DFT results

BaZrIr (P4/nmm) by DFT (PBEsol) -> elastic constant C33 41.54 GPa, elastic constant C44 11.76 GPa, Poisson's ratio (Hill average) 0.338, longitudinal speed of sound in a polycrystal 2.938 km/s, transverse speed of sound in a polycrystal 1.452 km/s, elastic Debye temperature 162.0 K
Al2Nb (P2/m, No. 10) by SCAN -> density of states within about 0.4 eV of the Fermi level 0.400 states/eV per atom
AgYS2 (P3m1, No. 156) by HSE06 hybrid DFT -> volume 23.5 Å³/atom
Pd2NiTe6 (P-31m) by r2SCAN meta-GGA (remark: doubtful) -> density of states within about 0.2 eV of the Fermi level 0.402 states/eV per atom
In3Pd4Mg (I4/mmm, No. 139) by optB88-vdW -> density of states within about 0.4 eV of the Fermi level 0.343 states/eV per atom
ZnCu3Au12 (P4/mmm, No. 123) by WC (remark: doubtful) -> density of states within about 0.4 eV of the Fermi level 0.325 states/eV per atom
PtNi2Cu3 (Cm), (010) surface, 6.5 Å film by HSE03 (remark: doubtful) -> work function 4.32 eV
Cu2LuYC2 (Fmmm, No. 69) by DFT (PBEsol) -> energy of mixing from YCuC and LuCuC in the P42/mmc structure 2.556 meV/atom
HfSnO4, (001) film, about 10 Å thick (on the ordered crystal's own axes), with Se for the outermost O by HSEsol -> calculated band gap 0.81 eV
GaInSSe (Pmn21, No. 31) by HLE16 -> electron effective mass 0.34 m_e
Rh8Sr3B6 (Fmmm, No. 69), neutral Rh monovacancy (site 3 of 3), supercell size: 34 atoms by HSE06 hybrid DFT -> density of states within about 0.4 eV of the Fermi level 0.214 states/eV per atom
Al4CoFe2 (I4/mmm, No. 139) by HISS (remark: doubtful: the average over energy may be far from the value at the Fermi level itself, and can even change the other way) -> density of states within about 0.4 eV of the Fermi level 0.271 states/eV per atom
FeSbTe (Pnma, No. 62) by PET-OMat-S (machine-learned potential) (remark: not the ground state) -> shear modulus (Hill average) 6.64 GPa, Young's modulus (Hill average) 18.60 GPa, highest zone-centre vibration of the computed cell 219.6 cm⁻¹, Poisson's ratio (Hill average) 0.400, longitudinal speed of sound in a polycrystal 2.631 km/s, transverse speed of sound in a polycrystal 1.073 km/s
In2Sc3YN6 (C2, No. 5), Hg substituting for In (site 1 of 2), with 25% mercury by DFT (PBEsol) -> net spin moment of the cell 0.991 μB, largest spin moment on one atom 0.155 μB
ZnPd4Y2Si3 (P-4m2, No. 115), Au substituting for Zn, 1 out of 4 by r2SCAN+SOC (remark: doubtful: it includes the strain energy of another functional's geometry) -> substitution energy 0.73 eV
Ba3Al2Bi4 (C2/m) by SevenNet-l3i5 (machine-learned potential) -> formation energy -0.60 eV/atom